First-principles data

| crystal | symmetry | case | theory | remark | result |
|---|---|---|---|---|---|
| individual Mg atom on the (0001) surface of Ru | - | - | PBEsol | the same calculation in r2SCAN+rVV10 missed its lab check on metal adatoms | adatom binding energy relative to the free atom (negative = bound) -2.605 eV |
| silanol-terminated SiO2(101) in the α-cristobalite structure, α_OH = 4.9 OH/nm² (single silanols only) | - | reaction O-AlMe2* + H → O-AlMe(CH2)* + H2 (hydrogen abstraction by a radical; following O-H* + AlMe3 → O-AlMe2* + CH4; the grafted Al is bonded to one O and one OH of the surface), in-plane supercell area 1.63 nm² | r2SCAN+rVV10 | - | net charge of the reacting C atom from Bader analysis of the transition state -0.78 e |
| layered hexagonal (held flat) GaN with Ca on 25% of the cation sites and Zr on 25% of the cation sites | - | stress-free, one quasi-random Ga24Ca12Zr12N48 cell | r2SCAN+rVV10 | not checked against measurements | energy relative to the wurtzite-type (B4) structure 125.9 meV per formula unit |
| gas-phase reaction [YF3]2 → 2 YF3 | - | - | ωB97M(2)//PBE0-D3(BJ) | not checked against measurements | ΔH_diss(298 K) 256.0 kJ mol⁻¹ |
| gaseous NCCC | - | - | ωB97M-V//ωB97X-D3(BJ) | not checked against measurements | EA (adiabatic) 4.50 eV |
| amorphous In-Ga-Zn-O (In:Ga:Zn = 2:1:2) | - | Zn atom (bonded to 4 O at 1.90 to 2.12 Å), pristine, quenched model 4 | r2SCAN | such values missed their lab check; a learned potential made the glass | ⁶⁷Zn quadrupole coupling constant (C_Q) 22.0 MHz; EFG asymmetry parameter η 0.35 |
| Al-doped, O-deficient Pca2_1 ZrO2 with Al on 6.25% of cation sites and O vacancies on 1.56% (charge-compensating) plus 1.56% (uncompensated) of the O sites | - | unstressed, one Zr30Al2O62 special quasi-random structure, single-domain, long axis labelled 1, positive 3 along the polarization relative to the fluorite parent phase | r2SCAN | not checked against measurements | d33,f (clamped film, along c) -3.80 pm/V |
| C2H6/MoSi2(10-11) (hexagonal phase, Si termination) | - | - | rev-vdW-DF2 | - | change in zero-point vibrational energy (ZPVE) upon adsorption 0.01 eV; adsorbate net charge from Bader charge analysis -0.03 e; ΔWF on adsorption, 1.07 nm² per adsorbate -0.08 eV; harmonic ν_max of the adsorbate 3008 1/cm |
| N in place of one Ir atom 0.6 Å below the Si-terminated IrSi(011) surface | - | axes b < a < c, N relaxes off the site | RPBE on rescaled rev-vdW-DF2 geometries | the same calculation in rev-vdW-DF2 missed its lab check on pure metals | N-on-Ir defect formation energy E_f (chemical potentials: gas-phase NH3 − 3/2 H2 for N, elemental solid for Ir) 2.78 eV |
| gaseous IrMe3 | - | name: trimethyliridium | ωB97M-V without VV10//ωB97X-D3(BJ) | not checked against measurements | isotropic static electronic polarizability 12.7 Å3 |
| gas-phase dissociative electron attachment e⁻ + SiCl2(NHtBu) → SiCl(NHtBu) + Cl⁻ | - | - | B2GP-PLYP-D3(BJ)//ωB97X-D3(BJ) | not checked against measurements | thermochemical threshold at 0 K -0.82 eV |
| monoclinic ZrO2 | P21/c | Si on Zr's site, charge +1, spin 1/2, about C1 symmetry, nucleus: O with 2 Zr at 2.08 to 2.12 Å and 1 O at 2.38 Å, with the most spin | PBEsol on HSE06 geometries | - | isotropic ¹⁷O HFCC -23.7 MHz; b(¹⁷O) in A∥ = a + 2b -95.9 MHz; ¹⁷O nuclear quadrupole coupling e²Qq/h -10.0 MHz; spin density integrated over the atom's Voronoi cell 0.649 electrons |
| freestanding (010)-oriented antipolar Pbca Hf0.5Zr0.5O2 thin film with a thickness of 8 cation layers | - | indices in the a, b, c = 10.0, 5.2, 5.1 Å setting, Hf/Zr alternating plane by plane, adsorbate-free | r2SCAN+rVV10 | not checked against measurements | average cation Bader charge in cation layer 1 (counted from the surface with the higher vacuum level) 2.58 e; average cation Bader charge in cation layer 2 (counted from the surface with the higher vacuum level) 2.66 e; average cation Bader charge in cation layer 3 (counted from the surface with the higher vacuum level) 2.67 e; average cation Bader charge in cation layer 4 (counted from the surface with the higher vacuum level) 2.67 e; average cation Bader charge in cation layer 5 (counted from the surface with the higher vacuum level) 2.67 e; average cation Bader charge in cation layer 6 (counted from the surface with the higher vacuum level) 2.67 e |
| clean W(110) | - | reaction AlMe3 → AlMe2* + Me* (AlMe3 = trimethylaluminium) at a full inhibitor layer of bis(dimethylamino)dimethylsilane (bound by SiMe2(NMe2)2 → SiC4H12N* + C2H6N*; 1.3 per nm²), lateral cell area 1.48 nm², under 10 Pa of gas | transition-state theory on optB88-vdW//r2SCAN+rVV10 | not checked against measurements; from a constrained structure, not a true saddle; the top may be a constrained point on the way into the layer; with estimated vibrations | common logarithm of the forward reaction rate coefficient (per second, from the adsorbed state) at 250 °C 7.0 |
| the aqueous conversion of [Pb(C2H2N3)(H2O)3]⁺ (distorted seesaw, singlet, ligand bound by 1 ring N) to [Pb(C2H2N3)(H2O)4]⁺ (square pyramidal, singlet, ligand bound by 1 ring N) | - | balanced by liquid water; ligand, in any protonation state: 1,2,4-triazole | r2SCAN-D4/SMD//B3LYP-D4 with no outer waters | not checked against measurements | standard Gibbs energy difference (products − reactants) at 25 °C 2.5 kJ mol⁻¹ |
| (Ca, Zr)-codoped w-GaN with Ca on 12.5% and Zr on 12.5% of cation sites | - | relaxed lattice parameters and positions (zero stress), one Ga36Ca6Zr6N48 SQS, no configurational averaging | PBEsol | not checked against measurements | basal-plane static dielectric constant at fixed strain 11.77; static dielectric constant along c at fixed strain 14.12 |
| bare p(2×2)-reconstructed Ge(100) surface (buckled dimers) | - | etch step CH2F2(g) → CH2F (on 1 Ge) + F (on 1 Ge) (CH2F2 breaking its C-F bond), A_cell = 1.28 nm² | transition-state theory on r2SCAN+rVV10 | not checked against measurements | log10 of the reaction rate per free site in s⁻¹ from the gas phase at 1 Torr and 25 °C -4.2; log10 of the reaction rate per free site in s⁻¹ from the gas phase at 1 Torr and 250 °C -1.5; log10 of the reaction rate per free site in s⁻¹ from the gas phase at 1 Torr and 600 °C 0.2; log₁₀ of the surface reaction rate constant k (s⁻¹) from the adsorbed state at 25 °C 1.2; log₁₀ of the surface reaction rate constant k (s⁻¹) from the adsorbed state at 250 °C 5.9; log₁₀ of the surface reaction rate constant k (s⁻¹) from the adsorbed state at 600 °C 8.4 |
| rutile modification of TiO2 | - | (100) film strained 25% of the way to the lattice of SnO2, space group Pnn2, the ideal rutile cell's axes, single domain at 0 K and fixed strain | PBEsol | the same calculation in r2SCAN+rVV10 missed its lab check; functionals disagree on how polar it is; the cell is polar, so this may be a frozen ferroelectric's response; undoped rutile TiO2 comes out much too soft | large-signal out-of-plane permittivity over ±1 MV/cm 172; out-of-plane ΔP at 1 MV/cm 15.11 μC cm⁻²; dielectric energy storage density under a field of 1 MV/cm perpendicular to the film 8.06 J/cm³ |
| reaction Ru(Me-amd)2(CO)* → Ru(Me-amd)(CO)* + Me-amd* on Al-terminated RuAl(100) | - | Me-amd: N,N'-dimethylacetamidinate | r2SCAN+rVV10//rev-vdW-DF2 | the same calculation in rev-vdW-DF2 missed its lab check; the barrier may be too low, as DFT didn't follow the whole path | transition-state energy relative to the adsorbed reactant 0.56 eV |
| (Ca, V)-codoped w-AlN with Ca on 8.33% and V on 4.17% of cation sites | - | relaxed lattice parameters and positions (zero stress), one Al42Ca4V2N48 SQS, no configurational averaging | LDA | - | basal-plane static dielectric constant at fixed strain 9.21; static dielectric constant along c at fixed strain 11.12 |
| a-Si3N4 with 4.3 NH2/nm² and 4.3 NH/nm² | - | reaction CH3O3S* + H2 → MeSO3H + H* at a full inhibitor layer of methanesulfonic acid (bound by MeSO3H + NH2* → CH3SO3* + NH3; 3.4 per nm²), lateral cell area 1.16 nm², under 10 Pa of gas | transition-state theory on HSE06-D3(BJ)//r2SCAN+rVV10 | r2SCAN+rVV10 missed its lab check on layers' densities and losses; its edge-sharing tetrahedra may be unusually reactive; one patch of a glass that a learned potential made; the slab has a lower form | k_B T² d ln k/dT for the reaction from the adsorbed state at 250 °C 2.07 eV; common logarithm of the forward reaction rate coefficient (per second, from the adsorbed state) at 250 °C -10.4; log10 of the rate constant of the reverse reaction in s⁻¹ at 250 °C 0.9; E_a for desorption of the gaseous product (Arrhenius, 250 °C) 0.63 eV; common logarithm of k_des in s⁻¹ for the volatile product at 250 °C 10.0; log10 of the reactive sticking probability at 250 °C -23.1 |
| Al(Me-amd)(CH3)* → Al(CH3)* + Me-amd* on Al/Ir-terminated IrAl(110) | - | Me-amd: N,N'-dimethylacetamidinate | optB88-vdW//rev-vdW-DF2 | the same calculation in rev-vdW-DF2 missed its lab check; the saddle has no imaginary mode on a rigid slab | transition-state energy relative to the adsorbed reactant 0.36 eV |
| monoclinic MoTe2 | - | geometry optimized at the r²SCAN level, axis convention b < a < c | PBEsol + Boltzmann transport with a constant mean free path | the same calculation in r2SCAN missed its lab check; without dispersion, so weakly bound layers or chains may lie too far apart; so anisotropic that a polycrystal's value can lie far from the mean | Hall carrier density at 295 K from the absolute value of the average Hall coefficient 0.183 ×10²² cm⁻³; carrier Hall mobility normalised to a mean free path of 1 nm at 295 K 3.14 cm2/V·s |
| amorphous SiOCN with 11 at.% H (Si40O40N18C10H14 model) | - | one NO molecule, most stable site in a single supercell, center 2.69 Å from the nearest unperturbed host atom, shortest guest–host distance d(N–H) = 2.44 Å | r2SCAN on r2SCAN+rVV10 geometries | not checked against measurements; the glass is a bond-switching model; the search can miss sites where the gas takes an electron or reacts | solution energy (relative to the free gas, negative if bound) -0.15 eV |
| initially bare Si(100), with buckled dimers (p(2×2)), then modified (added HF: 6.8 per nm²) | - | recoil ejection of F from the surface, kick along the outward normal to the F atom, which has 1 F-Si bond to the surface and is outermost, 1.18 nm² cell at 0 K | r2SCAN | - | r(F–Si) of the bond to the substrate prior to the kick 1.58 Å; Bader partial charge on the recoil fluorine atom before it is kicked -0.83 e |
| gas-phase reaction PEt3 + NH3 → PEt2(NH2) + C2H6 | - | - | transition-state theory on CCSD(T)//PBE0-D3(BJ) | not checked against measurements; the barrier from the reactants' complex may be much higher | log10(k_obs/s⁻¹) under pseudo-first-order conditions, 100 Pa co-reactant, 200 °C -30.1; log10(k_obs/s⁻¹) under pseudo-first-order conditions, 100 Pa co-reactant, 300 °C -24.4; log10(k_obs/s⁻¹) under pseudo-first-order conditions, 100 Pa co-reactant, 400 °C -20.3 |
| bare TiN(100) slab | - | reaction [C5H7O2]* + Mo(C6H6)2 → [C5H7O2]Mo(C6H6)* + C6H6 at a full inhibitor layer of acetylacetone (enol) (bound by Hacac → C5H7O2* + ½ H2; 3.4 per nm²), less one molecule per cell,, lateral cell area 1.78 nm², under 10 Pa of gas | transition-state theory on optB88-vdW//r2SCAN+rVV10 | not checked against measurements; a structure isn't fully relaxed; from a constrained structure, not a true saddle; the top may be a constrained point on the way into the layer; with estimated vibrations | log10 of the reactive sticking probability at 250 °C -14.1 |
| a-In-Zn-O (cation ratio In:Zn = 5:1) | - | O atom (bonded to 4 In at 2.18 to 2.50 Å), pristine, quenched model 2 | r2SCAN | such values missed their lab check; a learned potential made the glass | electric quadrupole coupling constant C_Q of the O-17 nucleus 4.40 MHz; EFG asymmetry parameter η 0.62 |
| adsorbed CH on the (321) surface of molybdenum | - | slab cell with a surface area of 1.11 nm² | rev-vdW-DF2 | the surface itself rearranges | average formation energy per adsorbate with respect to CH4 and H2 gases, 9.0 adsorbates/nm² 0.44 eV; average formation energy per adsorbate with respect to CH4 and H2 gases, 10.8 adsorbates/nm² 0.45 eV; average formation energy per adsorbate with respect to CH4 and H2 gases, 12.6 adsorbates/nm² 0.77 eV |
| wurtzite AlN | P63mc, hexagonal | Al vacancy defect, spin state with total moment 1 μB for defect charge -2 and 0 μB for defect charge -3, metastable form of the defect at charge -2 | HISS + one-dimensional multiphonon theory with HSE06 coupling | from an extrapolated curve; other routes probably dominate; such values missed their lab check badly, and real capture can be far faster | hole-capture cross section of the -3 charge state at 300 K, direct multiphonon process 3e-24 cm² |
| Ni + Br system (two neutral atoms in free space) | - | lowest state found, impact parameter b = 0, vs. E_cm | scalar-relativistic r2SCAN | not checked against measurements | apsis of the collision at 1 eV 1.638 Å; apsis of the collision at 3 eV 1.571 Å; apsis of the collision at 10 eV 1.429 Å; apsis of the collision at 30 eV 1.237 Å; apsis of the collision at 100 eV 0.998 Å; apsis of the collision at 300 eV 0.794 Å |
| Kr + Cd system (two neutral atoms in free space) | - | state: lowest found, ratio: interaction energy / unscreened nuclear repulsion energy | scalar-relativistic r2SCAN | not checked against measurements | Coulomb screening function at an internuclear distance of 2.2 Å 0.000242; Coulomb screening function at an internuclear distance of 2.4 Å 0.000144; Coulomb screening function at an internuclear distance of 2.6 Å 8.65e-05; Coulomb screening function at an internuclear distance of 2.8 Å 5.12e-05; Coulomb screening function at an internuclear distance of 3 Å 2.95e-05; Coulomb screening function at an internuclear distance of 3.25 Å 1.39e-05 |